Computed values

## beta-Si<sub>3</sub>N<sub>4</sub>, pair made of C incorporated on the Si sublattice and Ge incorporated on the Si sublattice, in its lowest form at each charge
DD-r2SCAN results
remark: not checked against measurements
lowest principal value of the defect elastic dipole, q = -2, Fermi energy at the valence-band maximum (expansion positive): -1.7 eV
intermediate principal value of the elastic dipole tensor (positive = expansive) for charge state -2, Fermi level at the VBM: -0.5 eV
largest principal value of the elastic dipole tensor in charge state -2 with the Fermi level at the VBM (positive for lattice expansion): 14.9 eV

## ZrO<sub>2</sub>:Sc (Pca2₁, 12.5% cation-site substitution, 3.12% of O sites vacant for charge balance), (001) film at 0% biaxial strain, one quasi-random Zr28Sc4O62 cell, lowest unconstrained path found for polarization reversal in 32 formula units
LDA results
remark: not checked against measurements
ΔE<sub>sw</sub> (switching barrier): 5.5 meV per formula unit

## non-crystalline La<sub>2</sub>Si<sub>2</sub>O<sub>7</sub>, reaction La-O + CH3OH → La-OCH3 + H-O of one molecule with one La-O bond, at one 2.51 Å bond picked as typical, with the attacked La bonded to 7 O, and the leaving O to 1 Si and 2 La at angles of 97° and 136° to the bond
r2SCAN+rVV10 results
remark: this method missed its lab check on reaction energies; a learned potential made the glass; other bonds change too; the search is unsure in glasses with a metal; the molecule falls apart with no barrier
energy of reaction from the separated gas molecule and glass, negative when energetically favored: 1.11 eV

## In-Ga-Zn oxide (amorphous, 3:2:1 metal atomic ratio), O atom (bonded to 1 In and 1 Ga; to 1 In and 2 Ga without the defect; 1.40 Å from the defect) at an O vacancy with two H 2.1 and 4.1 Å away (charge +2; as one H on metal and a hydroxyl; the missing O was bonded to 1 In and 2 Ga; the metals nearest to the vacant site are Ga at 2.4 Å, In at 2.5 Å, Ga at 2.6 Å, In at 3.2 Å and In at 3.3 Å)
r2SCAN results
remark: such values missed their lab check; a learned potential made the glass
¹⁷O NMR quadrupolar coupling parameter C_Q: -4.99 MHz
asymmetry parameter η of the electric field gradient tensor: 0.63

## Zn solute atom in the Σ9 (114)/[1-10] symmetric tilt GB of face-centred cubic Rh, one solute atom per 1.23 nm²
RPBE results
remark: only its sign in r2SCAN was checked against measurements; the fracture surfaces are metastable
ΔW<sub>sep</sub> per solute atom (Rice-Wang), as-cleaved solute site, negative for embrittlement: -0.03 eV

## MoC (space group P-6m2), single additional Os atom, having taken the site of one Mo, which it pushed off
r2SCAN results
Bader charge on Os: 0.42 e
Os site moment, m(Os): 0 μB
relaxation volume ΔV<sub>rel</sub>: 18.3 Å³
d<sub>min</sub>(Os-C): 2.02 Å
d<sub>min</sub>(Os-Mo): 2.33 Å

## (10-10) surface of AlN with one NH<sub>2</sub> group bonded to each outermost aluminum and one hydrogen atom to each outermost nitrogen, band of the N-H stretch of NH bonded to three Al (one mode per cell) at the reacting site before the step N-H* + N-Hf(NH2)3* → (N)2Hf(NH2)2* + NH3 (earlier: HfCl4 binds at N-H and loses Cl as HCl, then NH3 replaces the grafted group's Cl with NH2, releasing HCl (three times)), 0.9 nm² cell
r2SCAN+rVV10 results
remark: not checked against measurements
out-of-plane IR intensity per cell: 4.1 km/mol

## gas-phase ligand exchange Cu(P(CH3)3)(acac) + BH3 → CuH(P(CH3)3) + BH2OC(CH3)(CHC(CH3)(O)), acac: acetylacetonate
transition-state theory with Eckart tunneling on r2SCAN-D4//ωB97X-D3(BJ) results
remark: not checked against measurements
log10 of the high-pressure-limit rate constant (cm³ molecule⁻¹ s⁻¹) at 100 °C: -17.4
log10 of the high-pressure-limit rate constant (cm³ molecule⁻¹ s⁻¹) at 200 °C: -16.6
log10 of the high-pressure-limit rate constant (cm³ molecule⁻¹ s⁻¹) at 300 °C: -16.1
log10 of the high-pressure-limit rate constant (cm³ molecule⁻¹ s⁻¹) at 400 °C: -15.8